Simulation summary

- MgHgPb in P4mm: r2SCAN share of sunlight that a flat surface absorbs 18 %, plasmonic quality −ε1/ε2 at 532 nm 1.79, reflectance at 532 nm 83 %, transmittance of daylight through a film 10 nm thick 15 %, contrast of the reflectance between polarisations at 532 nm 3 points, ratio of the second-greatest to the greatest of the three principal plasma energies 1
- Ca2Pd2Cd in Immm: r2SCAN share of sunlight that a flat surface absorbs 38 %, plasmonic quality −ε1/ε2 at 633 nm 0.39, reflectance at 633 nm 52 %, transmittance of daylight through a film 10 nm thick 41 %, contrast of the reflectance between polarisations at 633 nm 11 points, ratio of the second-greatest to the greatest of the three principal plasma energies 0.80
- β-LiSn in I4_1/amd: r2SCAN share of sunlight that a flat surface absorbs 35 %, plasmonic quality −ε1/ε2 at 800 nm 0.02, reflectance at 800 nm 59 %, transmittance of daylight through a film 10 nm thick 16 %, contrast of the reflectance between polarisations at 800 nm 12 points, ratio of the second-greatest to the greatest of the three principal plasma energies 0.98
- LiMg2In2 in C2/m: r2SCAN share of sunlight that a flat surface absorbs 23 %, plasmonic quality −ε1/ε2 at 300 nm 3.05, reflectance at 300 nm 83 %, transmittance of daylight through a film 10 nm thick 14 %, contrast of the reflectance between polarisations at 300 nm 9 points, ratio of the second-greatest to the greatest of the three principal plasma energies 0.92
- Ba2SrHg2 in I4/mmm: r²SCAN+rVV10 share of sunlight that a flat surface absorbs 38 %, plasmonic quality −ε1/ε2 at 555 nm 0.60, reflectance at 555 nm 58 %, transmittance of daylight through a film 10 nm thick 38 %, contrast of the reflectance between polarisations at 555 nm 1 points, ratio of the second-greatest to the greatest of the three principal plasma energies 1
- CsHg2 in Imma: r2SCAN share of sunlight that a flat surface absorbs 62 %, plasmonic quality −ε1/ε2 at 555 nm 0.00, reflectance at 555 nm 21 %, transmittance of daylight through a film 10 nm thick 64 %, contrast of the reflectance between polarisations at 555 nm 13 points, ratio of the second-greatest to the greatest of the three principal plasma energies 0.91
- Li2Mg2In in R3m: r2SCAN share of sunlight that a flat surface absorbs 31 %, plasmonic quality −ε1/ε2 at 300 nm 2.47, reflectance at 300 nm 78 %, transmittance of daylight through a film 10 nm thick 17 %, contrast of the reflectance between polarisations at 300 nm 1 points, ratio of the second-greatest to the greatest of the three principal plasma energies 1
- MgPdCd in Pnma: r2SCAN share of sunlight that a flat surface absorbs 26 %, plasmonic quality −ε1/ε2 at 633 nm 1.69, reflectance at 633 nm 79 %, transmittance of daylight through a film 10 nm thick 42 %
- CsCl-type LiHg in Pm-3m: r2SCAN share of sunlight that a flat surface absorbs 19 %, plasmonic quality −ε1/ε2 at 555 nm 1.08, reflectance at 555 nm 73 %, transmittance of daylight through a film 10 nm thick 24 %, contrast of the reflectance between polarisations at 555 nm 0 points, ratio of the second-greatest to the greatest of the three principal plasma energies 1